First-principles data

formula; space group; theory; remark; result
matlockite-type SrFI; -; PET-OMAD-S (machine-learned potential); doubtful: it relaxed to a cell whose proportions differ from the given one's by over 8%; atomic volume 26.3 Å³/atom
Y2BiO2; I4/mmm; r2SCAN meta-GGA; without LO-TO splitting; highest optical phonon frequency at Γ 537 cm-1